When La3Sn in Pm-3m, #221 is calculated with DFT-r2SCAN, the mean Bader basin volume (La) is 28.9 Å³ and the mean Bader basin volume (Sn) is 41.8 Å³.
When AgPd6Ti in P4/mmm, #123 is calculated with DFT-r2SCAN, the mean Bader basin volume (Ti) is 9.4 Å³, the mean Bader basin volume (Pd) is 16.1 Å³ and the mean Bader basin volume (Ag) is 15.3 Å³.
We ran DFT-r2SCAN on Au4CuSr2Zn3 in P-4m2, #115 and found that its mean Bader basin volume (Sr) is 19.1 Å³, its mean Bader basin volume (Cu) is 16.1 Å³, its mean Bader basin volume (Au) is 27.2 Å³ and its mean Bader basin volume (Zn) is 15.4 Å³.
When AgCeNSe in P4/nmm, #129 is calculated with DFT-r2SCAN, the mean Bader basin volume (Ag) is 18.5 Å³, the mean Bader basin volume (Ce) is 18.0 Å³, the mean Bader basin volume (N) is 12.7 Å³ and the mean Bader basin volume (Se) is 26.6 Å³.
We ran r²SCAN+rVV10 on Bi4S7Sb in Cm, #8 and found that its mean Bader basin volume (Bi) is 23.1 Å³, its mean Bader basin volume (Sb) is 21.1 Å³ and its mean Bader basin volume (S) is 27.3 Å³.
We ran r²SCAN+U on CrO4V in P2/c, #13 and found that its mean Bader basin volume (Cr) is 7.5 Å³, its mean Bader basin volume (V) is 6.2 Å³ and its mean Bader basin volume (O) is 11.0 Å³.
When AgB2Br8Cs in P-3, #147 is calculated with r²SCAN+rVV10, the mean Bader basin volume (Cs) is 36.2 Å³, the mean Bader basin volume (Ag) is 20.6 Å³, the mean Bader basin volume (B) is 4.6 Å³ and the mean Bader basin volume (Br) is 33.6 Å³.
When Hf2Ru3Sb2 in R3m, #160 is calculated with DFT-r2SCAN, the mean Bader basin volume (Hf) is 13.6 Å³, the mean Bader basin volume (Ru) is 18.9 Å³ and the mean Bader basin volume (Sb) is 21.4 Å³.
When O5PW in C2/c, #15 is calculated with r²SCAN+U, the mean Bader basin volume (W) is 9.7 Å³, the mean Bader basin volume (P) is 2.7 Å³ and the mean Bader basin volume (O) is 14.8 Å³.
We ran DFT-r2SCAN on O12Ru3Sr4 in Pmn21, #31 and found that its mean Bader basin volume (Sr) is 15.8 Å³, its mean Bader basin volume (Ru) is 9.5 Å³ and its mean Bader basin volume (O) is 12.6 Å³.
When Cu2Y5 in C2/c, #15 is calculated with DFT-r2SCAN, the mean Bader basin volume (Y) is 22.8 Å³ and the mean Bader basin volume (Cu) is 36.2 Å³.
We ran DFT-r2SCAN on La4Co3Cu in Pmm2 and found that its mean Bader basin volume (La) is 25.0 Å³, its mean Bader basin volume (Co) is 20.8 Å³ and its mean Bader basin volume (Cu) is 21.0 Å³.